Bi making the Si(0)-Si(+3)-O diffusion jump at the (001)-oriented Si/SiO2 boundary subjected to -0.5% strain (structural model A, entry no. 1: 2.39 Å Si-Si bond, 118° Si-O-Si angle) by HSE06 hybrid DFT => site energy difference (final site minus initial site) 0.160 eV, activation barrier E_a for the diffusion jump 0.61 eV
P hop via Si2+–O–Si4+ (Si(001)/SiO2 interface, model B, crossing 29, θ(Si–O–Si) = 160°, q = +1) by r²SCAN (VASP, relaxed, arrangements: 3, force limit: 0.02) => site energy difference (final site minus initial site) 0.190 eV
substitutional Sn on Si site 2 (2 Ti and 2 Si neighbors) in layer 1 of the a-Ti0.50Si0.50/Si interface (sample 10) by HSE06 (our DFT code, unrelaxed, k points: 2, spin orbit: False) => segregation energy E_seg from the bulk -0.92 eV, electron Schottky barrier shift Δφ_Bn -0.005 eV
Σ = 11 (332) boundary in copper by r2SCAN meta-GGA => grain-boundary energy γ_GB 0.789 J/m^2, excess volume per unit grain boundary area 0.243 Å, specific resistance AR 0.184 fΩ m²
Se hopping along Si⁴⁺-O-Al(for Si⁴⁺) in amorphous SiO2, model B (across 1: Si-O-Si 114°) at -2.1% strain with charge -1 by r²SCAN (CP2K, relaxed, arrangements: 3) => site energy difference (final site minus initial site) -0.580 eV
insertion of SiHCl into the Cl2HSi–Cl bond by MP2 (PySCF) => dissociation energy of the complex back to reactants 19.60 kJ mol⁻¹
substitutional B on Ge site 6 of plane 2, with 3 Ge and 1 Si nearest neighbors, in wide sample 6 of an amorphous Ti0.50(Si,Ge)0.50 contact to Si0.5Ge0.5 by r²SCAN (our DFT code, on VASP's structure) => segregation energy E_seg from the bulk -0.29 eV, electron Schottky barrier shift Δφ_Bn 0.147 eV
Si⁰–Si²⁺–O pathway for silicon migration (entry 32, Si–Si distance of 2.36 Å and Si–O–Si angle of 142°) in model A of the interface between (001) silicon and SiO2 by HSE06 (VASP, on a learned potential's structure, mesh: 2) => site energy difference (final site minus initial site) 0.06 eV
a (10-12) grain boundary in Ru with S in hole 1 by r2SCAN meta-GGA => E_seg per defect -1.38 eV, grain-boundary energy γ_GB -0.28 J/m^2, excess volume per unit grain boundary area 0.874 Å
a (10-14) grain boundary in Ru with N in hole 1 and N in hole 3 by r2SCAN meta-GGA => excess volume per unit grain boundary area 0.474 Å, specific resistance AR 0.746 fΩ m²
platinum diffusion via O–Si⁴⁺–O around site 18 in model G of the -0.1%-strained SiO2/Si(110) interface (∠Si–O–Si = 137° and 153°) by PET-MAD (a learned potential) => site energy difference (final site minus initial site) 1.34 eV
O/Os(1 ML)/Ir/Os(0001) system subjected to +4% strain by r²SCAN (VASP, free layers: 3, k points: 12, layers: 6, spin orbit: False) => O adsorption energy at 1/4 ML coverage -3.31 eV, surface-normal vibrational wavenumber of O at 1/4 ML 471 cm⁻¹